crystal, symmetry, case, method, remark, result
"hydroxylated α-cristobalite SiO2(101) (single silanols, 4.9 OH/nm²)", -, "N atom (in C10H26HfN3; bonded to 2 C and Hf; one of 2 alike) of the adsorbed product of the step O-Hf(NEt2)3* → O-Hf(NHEt)(NEt2)2* + CH2=CH2 (earlier: Hf(NEt2)4 binds at O-H and loses NEt2 as HNEt2), coverage 0.61 per nm²", HSE06 ΔSCF on r²SCAN+rVV10 geometries, not checked against measurements; the product may have lower forms, core-level N 1s binding-energy shift (relative to N bonded to 2 C and Hf in gaseous Hf(NEt2)4) 0.18 eV
β-silicon nitride, "P6_3/m, no. 176", "substitutional Ge impurity at the Si site (GeSi), charge -2, atom: N with 2 Si at 1.62 Å, 1.8 Å from the defect", r²SCAN ΔSCF, such values missed their lab check, core-level N 1s binding-energy shift (relative to the same site in the perfect crystal) -3.54 eV; core-level N 1s binding-energy shift (relative to the mean over N's sites in the perfect crystal) -3.84 eV; initial-state part of the N 1s shift (relative to the same site in the perfect crystal) -3.39 eV; final-state (screening) part of the N 1s shift (relative to the same site in the perfect crystal) -0.15 eV
hydroxylated (0001) surface of α-Al2O3 with a bridging OH density of 15.3 nm⁻², -, "N atom (in C12H30HfN3; bonded to 2 C and Hf; one of 3 alike) of the adsorbed product of the step O-H* + Hf(NEt2)4 → O-Hf(NEt2)3* + HNEt2, coverage 0.73 per nm²", PBEsol ΔSCF on r²SCAN+rVV10 geometries, not checked against measurements; the product may have lower forms, core-level N 1s binding-energy shift (relative to N bonded to 2 C and Hf in gaseous Hf(NEt2)4) -1.36 eV
"Ir(111), with a quarter layer of O in fcc hollows (2×2)", -, "N atom (bonded to H and 2 C, and to Ir of the surface) of intact adsorbed HNMe2, coverage 0.98 per nm²", PBEsol ΔSCF on r²SCAN+rVV10 geometries, not checked against measurements, "core-level N 1s binding-energy shift (relative to N bonded to H and 2 C in gaseous HNMe2, after adding the adsorbate-free surface's work function) 0.70 eV"
"Mo(110), with half a layer of O in threefold hollows (2×1)", -, "N atom (bonded to 2 H, and to 2 Mo of the surface) of intact adsorbed NH2, coverage 0.89 per nm²", r²SCAN ΔSCF on r²SCAN+rVV10 geometries, not checked against measurements, "core-level N 1s binding-energy shift (relative to N bonded to 3 H in gaseous NH3, after adding the adsorbate-free surface's work function) -2.41 eV; initial-state part of the N 1s shift (relative to N bonded to 3 H in gaseous NH3, after adding the adsorbate-free surface's work function) 1.98 eV; final-state (screening) part of the N 1s shift (relative to N bonded to 3 H in gaseous NH3, after adding the adsorbate-free surface's work function) -4.39 eV"
clean W(110), -, "N atom (in C6H17N3Si; bonded to 2 C and Si, and to W of the surface; N-C 1.47 to 1.48 Å, N-Si 1.85 Å, N-surface W 2.31 Å) of reacted SiH(NMe2)3 (split into C6H18N3Si (on W) and H (on W)), coverage 0.88 per nm²", r²SCAN ΔSCF on r²SCAN+rVV10 geometries, not checked against measurements; other products may be lower, "core-level N 1s binding-energy shift (relative to N bonded to 2 C and Si in gaseous SiH(NMe2)3, after adding the adsorbate-free surface's work function) 0.27 eV; initial-state part of the N 1s shift (relative to N bonded to 2 C and Si in gaseous SiH(NMe2)3, after adding the adsorbate-free surface's work function) 2.77 eV; final-state (screening) part of the N 1s shift (relative to N bonded to 2 C and Si in gaseous SiH(NMe2)3, after adding the adsorbate-free surface's work function) -2.50 eV"
amorphous HfO2 surface at a coverage of 6.7 OH per nm², -, "N atom (in C8H25N4Sn; bonded to 2 C and Sn) of reacted Sn(NMe2)4 (turned into C8H25N4Sn (with H from the slab, on Hf and O)), coverage 0.84 per nm²", r²SCAN ΔSCF on r²SCAN+rVV10 geometries, "not checked against measurements; one small patch, and a learned potential made the glass; other products may be lower", core-level N 1s binding-energy shift (relative to N bonded to 2 C and Sn in gaseous Sn(NMe2)4) -0.90 eV; initial-state part of the N 1s shift (relative to N bonded to 2 C and Sn in gaseous Sn(NMe2)4) -0.12 eV; final-state (screening) part of the N 1s shift (relative to N bonded to 2 C and Sn in gaseous Sn(NMe2)4) -0.78 eV
h-BN on monolayer MoS2, -, N atom (bonded to 3 B at 1.44 Å; 5.1 Å into the h-BN from the interface) in a stack, HSE06 ΔSCF on HSE06+D3(BJ) geometries, atoms' shifts narrowly missed their lab check; one small model of the interface, core-level N 1s binding-energy shift (relative to the mean line inside the h-BN) 0.00 eV
bare Rh(111), -, "N atom (in H3NSi3; bonded to 3 Si, and to Rh of the surface) of reacted trisilylamine (split into H3NSi3 (on Rh) and 6 × H (on Rh)), coverage 1.01 per nm²", r²SCAN ΔSCF on r²SCAN+rVV10 geometries, not checked against measurements; other products may be lower, "core-level N 1s binding-energy shift (relative to N bonded to 3 Si in gaseous SiH3(NSi2H6), after adding the adsorbate-free surface's work function) -1.70 eV; initial-state part of the N 1s shift (relative to N bonded to 3 Si in gaseous SiH3(NSi2H6), after adding the adsorbate-free surface's work function) 1.55 eV; final-state (screening) part of the N 1s shift (relative to N bonded to 3 Si in gaseous SiH3(NSi2H6), after adding the adsorbate-free surface's work function) -3.25 eV"
Si2N2O on (001)-oriented Si, -, N atom (bonded to 1 H at 1.01 Å and 2 Si at 1.73 to 1.74 Å; 0.9 Å into the amorphous Si2N2O from the interface) in a stack, HSE06 ΔSCF, atoms' shifts narrowly missed their lab check; one small model of the interface, core-level N 1s binding-energy shift (relative to the mean line inside the amorphous Si2N2O) -0.34 eV
bare (10-10) face of AlN, -, "N atom (in C4H12NSi; bonded to 2 C and Si, and to Al of the surface) of reacted SiMe2(NMe2)2 (split into C4H12NSi (on Al and N) and C2H6N (on Al)), coverage 1.08 per nm²", HSE06 ΔSCF on r²SCAN+rVV10 geometries, not checked against measurements; other products may be lower, core-level N 1s binding-energy shift (relative to N bonded to 2 C and Si in gaseous SiMe2(NMe2)2) 0.95 eV
hydroxylated (001) face of anatase-phase TiO2 bearing 4.7 terminal OH groups per square nanometer, -, "N atom (in C6H19N2Si, which has no bond to the surface; bonded to 2 C and Si) of reacted SiMe2(NMe2)2 (turned into C6H19N2Si (with H from the slab, with no bond to the surface)), coverage 0.78 per nm²", HSE06 ΔSCF on r²SCAN+rVV10 geometries, not checked against measurements; the real surface's full reconstruction is left out; other products may be lower, core-level N 1s binding-energy shift (relative to N bonded to 2 C and Si in gaseous SiMe2(NMe2)2) 1.06 eV
wurtzite gallium nitride, "P6_3mc, no. 186", "substitutional As impurity at the N site (AsN), charge 0, atom: N with 4 Ga at 1.96 Å, 5.2 Å from the defect", r²SCAN ΔSCF, such values missed their lab check, core-level N 1s binding-energy shift (relative to the perfect crystal) 0.03 eV; initial-state part of the N 1s shift (relative to the perfect crystal) 0.06 eV; final-state (screening) part of the N 1s shift (relative to the perfect crystal) -0.03 eV
2H-tungsten disulfide, "P6_3/mmc, no. 194", "N–vacancy complex (NS–VS), 2H polytype, at the measured lattice, charge -1, atom: N with 3 W at 1.99 to 2.05 Å, part of the defect", HSE06 ΔSCF on r²SCAN geometries, such values missed their lab check, core-level N 1s binding-energy shift (relative to N on S's site at charge -1) 0.14 eV
uncovered (111) face of CoSi2 with a terminal silicon–cobalt–silicon trilayer, -, "N atom (bonded to 2 C and Ta; N-C 1.46 Å, N-Ta 2.04 Å; one of 3 alike) of intact adsorbed Ta(NMe2)5, coverage 0.91 per nm²", r²SCAN ΔSCF on r²SCAN+rVV10 geometries, "not checked against measurements; at best metastable, as a reacted form is lower; the hole is probably overscreened in this small cell", "core-level N 1s binding-energy shift (relative to N bonded to 2 C and Ta in gaseous Ta(NMe2)5, 1.44, 1.45 and 2.03 Å from its heavy neighbours, after adding the adsorbate-free surface's work function) 0.70 eV; final-state (screening) part of the N 1s shift (relative to N bonded to 2 C and Ta in gaseous Ta(NMe2)5, 1.44, 1.45 and 2.03 Å from its heavy neighbours, after adding the adsorbate-free surface's work function) -1.63 eV"
tetragonal germanium dioxide, -, "N–vacancy complex (NO–VO), charge -1, atom: N with 3 Ge at 1.80 to 1.85 Å, part of the defect", HSE06 ΔSCF on r²SCAN geometries, such values missed their lab check, core-level N 1s binding-energy shift (relative to N on O's site at charge -1) 0.37 eV